Computed values

RPBE//rev-vdW-DF2 gives CH₂CNHC* → CH₂CNC* + H* on Ru(0001) an activation barrier relative to the adsorbed reactant of 1.25 eV.